crystal, symmetry, functional, density of states within about 0.2 eV of the Fermi energy [states/eV per atom], average v_F [10⁵ m/s]
Cu2MoRu, "P4/mmm, no. 123", DFT (PBE), 0.775, 3.423